Calculations on Pt substituting for Ni (site 1 of 3) in Ca2Ni3P4 (P-4m2) (1 in 12) with r²SCAN yield a density of states within about 0.4 eV of the Fermi level of 0.471 states/eV per atom.

With rMS-RPBEl, we obtain for LaScNi2Sn2 (C2/m, no. 12) a density of states within about 0.4 eV of the Fermi level of 0.558 states/eV per atom.

With r²SCAN+SOC, we obtain for Ca12GaAu15 (R-3, no. 148) a density of states within about 0.4 eV of the Fermi level of 0.437 states/eV per atom.

Calculations on iron replacing tungsten in ZnWF6 (R-3, no. 148) (1/4 substitution) with r²SCAN yield a density of states within about 0.4 eV of the Fermi level of 0.311 states/eV per atom, a spin polarisation near the Fermi level of 46.66 %, a net spin moment of the cell of 9.999 μB and a largest spin moment on one atom of 4.199 μB.

With HSE06, we obtain for neutral antisite iridium on the gold sublattice in ScIrAu2 (P4/mmm, no. 123) (calculated in a cell of 32 atoms) a density of states within about 0.4 eV of the Fermi level of 0.206 states/eV per atom.

With r²SCAN, we obtain for silicon replacing aluminum (next to 8 Al, 2 Sc and 2 Ti) in ScTiAl6 (P4/mmm, no. 123) (1/24 substitution) a density of states within about 0.4 eV of the Fermi level of 0.420 states/eV per atom.

With HSE06, we obtain for a neutral Zr vacancy in ScZrCoSi2 (C2/m) (30-atom cell) a density of states within about 0.4 eV of the Fermi level of 0.355 states/eV per atom.

Calculations on Ag5Cu2 (C2/m, no. 12) with r²SCAN yield a density of states within about 0.4 eV of the Fermi level of 0.258 states/eV per atom.

Calculations on antimony replacing tungsten in WP2 (Cmc21, no. 36) (1/12 substitution) with HSE12 yield a density of states within about 0.4 eV of the Fermi level of 0.157 states/eV per atom.

Calculations on Mn3Al9Ga (Cm, no. 8) (closely spaced dopants) with r²SCAN yield a density of states within about 0.4 eV of the Fermi level of 0.401 states/eV per atom, a spin polarisation near the Fermi level of -16.79 %, a net spin moment of the cell of 10.84 μB, a largest spin moment on one atom of 2.189 μB and an interaction energy of the pair (negative for attraction) of -0.030 eV.

Calculations on Rh7Sn (Fm-3m, no. 225) with r²SCAN+SOC yield a density of states within about 0.4 eV of the Fermi level of 1.046 states/eV per atom.

Calculations on Pd8PtTe6 (Pm, no. 6) (intermediate pair) with r²SCAN yield a density of states within about 0.4 eV of the Fermi level of 0.517 states/eV per atom and an interaction energy of the pair (negative for attraction) of -0.005 eV.